{"compound": "tetragonal Zn₂PdNi", "space_group": "P4/mmm", "method": "DFT-r2SCAN", "formation energy per atom [eV/atom]": -0.4}
{"compound": "orthorhombic TiV₃Rh₂Pt₂", "space_group": "Fmmm", "method": "DFT-PBEsol", "formation energy per atom [eV/atom]": -0.6}
{"compound": "trigonal Hg₅MnSe₂Te₄", "space_group": "P3m1", "method": "vdW-DF-cx", "remark": "not the ground state; doubtful: it includes the strain energy of another functional's geometry", "formation energy per atom [eV/atom]": 0.0}
{"compound": "rhombohedral LiSc₂TaO₆", "space_group": "R3", "method": "r²SCAN+D3(BJ)", "formation energy per atom [eV/atom]": -3.4}
{"compound": "orthorhombic CaO₃", "space_group": "Aea2", "method": "DFT-PBEsol", "formation energy per atom [eV/atom]": -1.5}
{"compound": "AgCu2Ti", "space_group": "I-4m2", "method": "DFT (LDA)", "formation energy per atom [eV/atom]": 0.0}
{"compound": "RbAlPH", "space_group": "P63mc", "method": "mBEEF", "formation energy per atom [eV/atom]": -0.6}
{"compound": "W2V2Ge3Si5", "space_group": "P4mm", "method": "DFT-r2SCAN", "formation energy per atom [eV/atom]": -0.2}
{"compound": "monoclinic Rb₂HfCl₂I₄", "space_group": "C2/m", "method": "r²SCAN+SOC", "formation energy per atom [eV/atom]": -1.8}
{"compound": "monoclinic Y₃Al₂InN₆", "space_group": "C2/m", "method": "r²SCAN+D3(BJ)-ATM", "formation energy per atom [eV/atom]": -1.2}
{"compound": "gamma-MgH2", "space_group": "Pbcn", "system": "started as Pca21", "method": "SCAN", "remark": "doubtful: it includes the strain energy of another functional's geometry", "formation energy per atom [eV/atom]": -0.3, "measured": "MgH2 (phase not stated): formation enthalpy -76.1 kJ/mol (mean of calorimetric and van't Hoff values, calorimetry and van't Hoff)"}
{"compound": "trigonal Mo₂N", "space_group": "P3̄1m", "method": "rMS-RPBEl", "formation energy per atom [eV/atom]": -0.1, "measured": "Mo2N (phase not stated): formation enthalpy -19.5 kcal/mol (298.15 K, combustion calorimetry)"}
{"compound": "tetragonal Mg₃BN₃", "space_group": "P4/mmm", "method": "DFT-PBEsol", "formation energy per atom [eV/atom]": -0.9}
{"compound": "trigonal AuSnBi", "space_group": "P3m1", "method": "RPA@r²SCAN", "remark": "doubtful: it includes the strain energy of another functional's geometry", "formation energy per atom [eV/atom]": 0.0}
{"compound": "Ga4C2SSe", "space_group": "I-4", "method": "DFT-PBEsol", "remark": "doubtful: two programs disagree under PBEsol", "formation energy per atom [eV/atom]": -0.1}
{"compound": "tetragonal Na₂Ca₂PAs", "space_group": "P4mm", "method": "DFT-PBEsol", "formation energy per atom [eV/atom]": -0.7}
{"compound": "rhombohedral V₂Nb₅", "space_group": "R3̄m", "method": "MACE-MPA-0 (machine-learned potential)", "formation energy per atom [eV/atom]": 0.1}
{"compound": "Ca3Mg3N4", "space_group": "C2", "method": "DFT-r2SCAN", "formation energy per atom [eV/atom]": -0.8}
{"compound": "rhombohedral Y₂SbSe", "space_group": "R3̄m", "method": "DFT-HSE06", "formation energy per atom [eV/atom]": -1.7}
{"compound": "rhombohedral Fe₅Al₂", "space_group": "R3̄m", "method": "RPA@PBEsol", "remark": "doubtful: it includes the strain energy of another functional's geometry", "formation energy per atom [eV/atom]": -0.2}
{"compound": "tetragonal CrPd₄", "space_group": "I4/m", "method": "MACE-MPA-0 (machine-learned potential)", "remark": "not the ground state", "formation energy per atom [eV/atom]": 0.0}
{"compound": "Ag4In", "space_group": "I4/m", "method": "DFT-PBEsol", "formation energy per atom [eV/atom]": -0.1}
{"compound": "scheelite-type LuAsO₄", "method": "DFT-HSE06", "formation energy per atom [eV/atom]": -2.4}
{"compound": "chalcopyrite AgInS2", "space_group": "I-42d", "method": "DFT-PBEsol", "formation energy per atom [eV/atom]": -0.4}
{"compound": "tetragonal CoFe₈", "space_group": "I4/mmm", "method": "r²SCAN+rVV10", "formation energy per atom [eV/atom]": 0.7}
{"compound": "Ti3Ga", "space_group": "Pmmn", "method": "DFT (LDA)", "formation energy per atom [eV/atom]": -0.4}
{"compound": "Ga2Al2P3Sb", "space_group": "Cmm2", "method": "r²SCAN+SOC", "formation energy per atom [eV/atom]": -0.5}
{"compound": "monoclinic LiSnBr₃", "space_group": "P2₁/m", "method": "rev-vdW-DF2", "formation energy per atom [eV/atom]": -1.3}
{"compound": "cubic Rh₃Sn", "space_group": "Pm3̄m", "method": "rev-vdW-DF2", "remark": "doubtful: it includes the strain energy of another functional's geometry", "formation energy per atom [eV/atom]": -0.1}
{"compound": "tetragonal MgHgSn₂P₄", "space_group": "I4̄", "method": "DFT-HSE06", "formation energy per atom [eV/atom]": -0.2}
{"compound": "orthorhombic Ca₂PtAu₅Al₄", "space_group": "Cmmm", "method": "r²SCAN+D3(BJ)-ATM", "formation energy per atom [eV/atom]": -0.7}
{"compound": "cubic CaGeF₆", "space_group": "Fm3̄m", "method": "DFT-r2SCAN", "formation energy per atom [eV/atom]": -3.3}